We ran v2-sregTM on tetragonal PtAu (P4/mmm) (1 + 1 superlattice) and found that its theoretical VBM–CBM gap is 0.0 eV. Measurements on Au0.5Pt0.5 (alloy) find a band gap of 0 eV (metallic, no gap).
When monoclinic CdZnHg2SeTe3 (Cm) is calculated with HISS, the theoretical VBM–CBM gap is 1.1 eV.
We ran HSEsol on cubic ZrCuAuZn (F-43m) and found that its theoretical VBM–CBM gap is 0.0 eV.
When tetragonal lead(IV) sulfide (PbS2) (I4/mcm) (on the lattice of PbSe2) is calculated with LAK, the theoretical VBM–CBM gap is 0.7 eV.
When tetragonal K2Ca2PAs (P4mm) is calculated with PBEsol+D3, the theoretical VBM–CBM gap is 1.3 eV.
We ran HSE06 on hexagonal CoSiN2 (P63/mmc) and found that its theoretical VBM–CBM gap is 0.0 eV.
When monoclinic Sr2Pb4Te5S (C2/m) (on the lattice of Sr2Sn4Te5S) is calculated with PBEsol, the theoretical VBM–CBM gap is 1.0 eV.
When monoclinic Rb4AuICl2 (P2/m) is calculated with WC, the theoretical VBM–CBM gap is 3.3 eV.
When hexagonal InFeO3 (P63/mmc) (at 6 GPa) is calculated with HSE06 (remark: not the ground state), the theoretical VBM–CBM gap is 1.9 eV.
When orthorhombic In3Al2N5 (Imm2) is calculated with GW (G₀W₀@r2SCAN), the theoretical VBM–CBM gap is 1.7 eV. Experiment gives Al0.40In0.60N (alloy, P63mc) an optical gap of 2.3 eV (film, 298 K, apparent gap, high residual carrier concentration, optical transmittance).
When tetragonal GaAl2P2Sb (I-4m2) (-3.6% uniaxial strain along [001], other dimensions held) is calculated with mTASK, the theoretical VBM–CBM gap is 1.8 eV.
We ran LDA on In2Ga3P3Te2Se (Pmm2) (remark: doubtful: the gap is so narrow that the bands may be crossed or inverted) and found that its theoretical VBM–CBM gap is 0.1 eV.
When rhombohedral NaCu4P3 (R-3m) is calculated with r2SCAN+D3(BJ)-ATM, the theoretical VBM–CBM gap is 0.0 eV.
When hcp iridium (+3.6% biaxial strain in the (11-20) plane) is calculated with HSE06, the theoretical VBM–CBM gap is 0.0 eV. In the lab, unstrained Ir (phase not stated) shows a band gap of 0 eV (metallic, no gap).
When tetragonal Ti4NbV3Si4 (I-42m) is calculated with BEEF-vdW, the theoretical VBM–CBM gap is 0.0 eV.
When rhombohedral Al4PAs3 (R3m) (at 6 GPa) is calculated with LC-ωPBE, the theoretical VBM–CBM gap is 6.9 eV.